Formula & Space group & Case & Theory & Remark & Surface formation energy [J/m^2] & experimental value \\
\hline
cubic PtS$_2$ (111) & Pa-3 & 10.1 Å film & GGA-PBE & doubtful: it includes the strain energy of another functional's geometry & 0.25 & - \\
tetragonal CaC$_2$ (001) & I4/mmm & 15.8 Å film & SCAN & doubtful: it includes the strain energy of another functional's geometry & 0.72 & - \\
Fe2O3 & R-3c & (0001) surface, 6.6 Å film & SevenNet-0 (machine-learned potential) & - & 0.99 & Fe2O3 (haematite, R-3c): mean surface energy 1.357 J/m² (surface free energy in vacuo) \\
rhombohedral LiAlS$_2$ (11-20) & R3m & 5.6 Å film & SevenNet-0 (machine-learned potential) & - & 0.39 & - \\
hexagonal TiC (0001) & P6$_3$/mmc & 8.6 Å film & rVV10 & doubtful: it includes the strain energy of another functional's geometry & 1.90 & TiC (Fm-3m): mean surface energy 1.19 J/m² (face) \\
β-Ga$_2$O$_3$ (001) & - & 22.6 Å film & SevenNet-l3i5 (machine-learned potential) & - & 0.99 & - \\
trigonal Hg$_2$SSe (11-20) & P3m1 & 8.5 Å film & PET-OMAD-S (machine-learned potential) & - & 0.15 & - \\
hexagonal BaS (11-20) & P6$_3$/mmc & 6.6 Å film & r²SCAN & - & 0.72 & - \\
fluorite-type LuH$_2$ (111) & Fm-3m & 5.8 Å film & GGA-PBE & - & 0.89 & - \\
tetragonal SnSiO$_4$ (110) & I4$_1$/amd & 9.3 Å film & DFT-LDA & doubtful: it includes the strain energy of another functional's geometry & 1.43 & - \\
orthorhombic MgZn$_2$SeTe$_2$ (100) & Imm2 & 6.4 Å film & PET-OMAD-S (machine-learned potential) & - & 0.34 & - \\
scheelite-type YVO4 & I41/a & (001) surface, 5.7 Å film & revPBE & doubtful: it includes the strain energy of another functional's geometry & 0.48 & - \\
monoclinic InGaAlN$_3$ (100) & P2$_1$ & 9.8 Å film & GGA-PBEsol & - & 1.94 & - \\
orthorhombic HfTiO$_4$ (100) & Pmn2$_1$ & 7.8 Å film & MACE-MPA-0 (machine-learned potential) & - & 0.52 & - \\
trigonal C$_2$Si (11-20) & P3m1 & 7.3 Å film & Tersoff (force field) & - & 1.24 & - \\
TiSiGe & F222 & (110) surface, 6.3 Å film & CHGNet 0.3.0 (machine-learned potential) & - & 0.68 & - \\
Zr6CN5 & C2/m & (100) surface, 14.5 Å film & MACE-MPA-0 (machine-learned potential) & - & 2.35 & - \\
monoclinic MgV$_2$O$_6$ (110) & C2/m & 9.8 Å film & LAK & doubtful: it includes the strain energy of another functional's geometry & 0.72 & - \\
Hf3TiC4 & P4/mmm & (110) surface, 4.5 Å film & PET-MAD-S 1.6 (machine-learned potential) & - & 1.89 & - \\
orthorhombic PtPdGeSi (010) & Pmc2$_1$ & 18.5 Å film & GGA-PBE & - & 1.62 & - \\
α-MoSi$_2$ (110) & I4/mmm & 13.5 Å film & PET-MAD-S 1.6 (machine-learned potential) & - & 2.18 & - \\
CsCl-type LiPb (110) & - & 7.4 Å film & MACE-MPA-0 (machine-learned potential) & - & 0.43 & - \\
rhombohedral PtCoOSe (11-20) & R3m & 6.3 Å film & revPBE & doubtful: it includes the strain energy of another functional's geometry & 0.52 & - \\
orthorhombic CaGa (100) & Cmcm & 5.9 Å film & PW91 & doubtful: it includes the strain energy of another functional's geometry & 0.82 & - \\